First-principles data

r2SCAN run on monoclinic Sc₆N₅ [C2/m, monoclinic] finished: magnetization M = 0.00 Bohr magnetons per atom
r2SCAN run on rhombohedral Ni₄Mn₃ScTi₈O₂₄ [R3, rhombohedral] (remark: the magnetic order is undecided) finished: magnetization M = 0.05 Bohr magnetons per atom